formula; system; method; remark; result
amorphous Si2N2O with 1.7 NH2, 3.4 OH and 3.4 NH per nm²; etch step (*N)(*O)2SiF + HF(g) → (*O)2SiF2 + *NH (HF breaking the Si-N back bond), at the Si that starts bonded to F at 1.59, O at 1.62, O at 1.62 and N at 1.70 Å, whose 1.70 Å bond breaks, 1.18 nm² cell; r2SCAN+rVV10; "not checked against measurements; its edge-sharing tetrahedra may be unusually reactive; one patch of a glass that a learned potential made; one site of one small amorphous model; the surface is metastable, as it has a lower form"; ΔE_rxn from isolated reactants to product -0.77 eV
F-terminated α-Al2O3(0001) (15.3 F/nm²); "ligand transfer F* + AlCl(CH3)2 → CH3* + AlFCl(CH3), which hands CH3 to a top Al atom (originally bonded to 3 O and 3 F; already with 1 CH3 in place of as many F), 1.37 nm² cell"; rev-vdW-DF2//r2SCAN+rVV10; "not checked against measurements; a surface atom is also pulled from its site; other bonds change too"; energy change from the separated reactants to the products as adsorbed, desorption not included 0.27 eV
CHCHCHCHCHC* dissociation to CHCCHCHCHC* + H* at the (111) surface of platinum; -; r2SCAN+rVV10//rev-vdW-DF2; not checked against measurements; energy of reaction with all species adsorbed separately -0.04 eV
amorphous SiO2 surface bearing 4.1 OH groups per nm²; "reaction O-H* + O-Cu(dmap)* → (O)2Cu* + Hdmap (later ligand exchange; following O-H* + Cu(dmap)2 → O-Cu(dmap)* + Hdmap; the grafted Cu is bonded to one O of the surface; dmap = 1-dimethylamino-2-propoxo), 1.45 nm² cell"; HSE06-D3(BJ)//r2SCAN+rVV10; "not checked against measurements; may be largely strain; one patch of a glass that a learned potential made"; "ΔE_rxn (separated products) 2.66 eV; ΔE_rxn (adsorbed products, before desorption) -0.22 eV; product desorption energy 2.88 eV"
reaction Ir(C2H4)2(Cp)* → Ir(C2H4)(Cp)* + C2H4* on Si-terminated IrSi(011) (axes b < a < c); -; optB88-vdW//rev-vdW-DF2; this method puts whole depositions too far uphill; energy of reaction with all species adsorbed separately -0.98 eV
Ir(CH2CHCH2)(CO)3* dissociation to Ir(CH2CHCH)(CO)3* + H* at the (111) surface of iridium; -; RPBE//rev-vdW-DF2; "this method puts whole depositions too far uphill; a bond is so stretched that an adsorbate may be little more than its pieces; a ligand is bound by another atom than usual"; energy of reaction with all species adsorbed separately 0.11 eV
TiN(111) with a full monolayer of NH in the next-layer N positions; reaction N-H* + WF6 → N-WF5* + HF (first ligand exchange), 0.93 nm² cell; r2SCAN+rVV10; "not checked against measurements; a structure isn't fully relaxed"; "E_rxn with the gaseous product still adsorbed, relative to the separated reactants 0.23 eV; product desorption energy 0.59 eV"
Si(111) terminated with one H per outermost Si atom; "etch step (*Si)SiI3 + I(g) → *Si• + SiI4(g) (I• breaking the last Si-Si back bond; once the site has reacted with 2 HI), 1.15 nm² cell"; r2SCAN+rVV10; "not checked against measurements; other bonds change too; without the halogen atom's spin-orbit coupling"; overall reaction energy, separated reactants to separated products -1.58 eV
the reaction AlCl2* → AlCl* + Cl* on Rh(111) precovered with 9.9 AlCl per nm²; 1.01 nm² cell; rev-vdW-DF2; "this method puts whole depositions too far uphill; an adsorbed state may be short-lived; the layer rearranges into a higher form than its reference, and a lower one may exist"; energy of reaction with all species adsorbed separately 2.35 eV
bare wurtzite ZnO(10-10); etch step SF4(g) → F (on 2 Zn) + SF3 (on 1 O) (SF4 breaking its S-F bond), 1.34 nm² cell; RPBE//r2SCAN+rVV10; not checked against measurements; ΔE_rxn from isolated reactants to product -0.48 eV
otherwise H-passivated Ge(110) surface; "reaction AsH2* + H* → AsH* + H2(g) (elimination from an adsorbed fragment; the group's H leaves with the other site's H) at two bonded surface atoms (Ge-AsH2 and Ge-H), 1.36 nm² cell"; HSE06-D3(BJ)//r2SCAN+rVV10; "not checked against measurements; the path's product lies well above the lowest"; "ΔE_rxn (separated products) 1.78 eV; ΔE_rxn (adsorbed products, before desorption) 1.71 eV; product desorption energy 0.07 eV"
reaction Ni(tmeda)Cl* + Al(CH3)2Cl2* → Ni(tmeda)(CH3)Cl* + Al(CH3)Cl2* on Al-terminated NiAl(100); tmeda: tetramethylethylenediamine; r2SCAN+rVV10//rev-vdW-DF2; "this method puts whole depositions too far uphill; a bond is so stretched that an adsorbate may be little more than its pieces"; energy of reaction with all species adsorbed separately 0.37 eV
Me-amd* → CH3NC(CH3)NCH2* + H* on Al/Ru-terminated RuAl(110); Me-amd: N,N'-dimethylacetamidinate; r2SCAN+rVV10//rev-vdW-DF2; "not checked against measurements; the slab's lower magnetic state isn't used"; energy of reaction with all species adsorbed separately -0.71 eV
reaction SiCH3* + H* → CH4* + Si* on Mo/Si-terminated tetragonal MoSi2(110); -; r2SCAN+rVV10//rev-vdW-DF2; not checked against measurements; energy of reaction with all species adsorbed separately 0.03 eV
hydrogenated amorphous silicon carbide (a-SiC:H, 42 at.% H, Si40C44H60 cell); reaction Si-CH3 + CH3OH → Si-OCH3 + CH4 of one molecule with one Si-CH3 bond, at one 1.86 Å bond picked as typical, with the attacked Si bonded to 4 C, and the leaving C to 3 H and 1 Si at angles of 107°, 113° and 114° to the bond; r2SCAN on r2SCAN+rVV10 geometries; "the same calculation in r2SCAN+rVV10 missed its lab check on reaction energies; the glass is a bond-switching model"; energy change on reaction (starting from the free gas and the empty glass, by-product lost to the gas phase, negative if energetically favoured) -1.21 eV
elementary step SiH2I2* + * → SiHI2* + H* on Mo5Si3(110) with Si termination; -; rev-vdW-DF2; not checked against measurements; energy of reaction with all species adsorbed separately -0.40 eV